First-principles data

InAl3P4 (P-43m), interstitial C, an ordered alloy, with the pure elements as reservoirs / HSE06 (remark: a lower state may be missing; not checked against measurements) / defect formation energy of the -2 charge state for EF at the valence band edge 8.53 eV
a single W adatom on monolayer h-BN under 3% of biaxial tension / HSE06//r2SCAN+rVV10 (remark: the same calculation in r2SCAN+rVV10 missed its lab check on barriers; functionals disagree on its spin) / hopping diffusion barrier E_hop along the lowest-barrier direction 0.016 eV